DFT results

With PET-OMAD-S (machine-learned potential), we obtain for tetragonal cesium tin bromide a volume of 37.6 Å³ per atom.

In experiments on unstrained YCuO2 (phase not stated), the optical gap is 3.5 eV. With DD-RSH-CAM, we obtain for 2H-YCuO2 (P63/mmc) (-1.2% biaxial strain in the (10-10) plane) a theoretical band gap of 4.79 eV.

With PET-OMat-S (machine-learned potential), we obtain for orthorhombic V5Co (Cmmm) a volume of 12.8 Å³ per atom.

With MVS, we obtain for double perovskite barium erbium niobate a magnetic moment of 0.30 μB per atom.